Computed values

hexagonal dinickel phosphide
functional: r2SCAN
critical temperature Tc (Coulomb pseudopotential μ* = 0.10): 1.7 K
critical temperature Tc (Coulomb pseudopotential μ* = 0.16): 0.50 K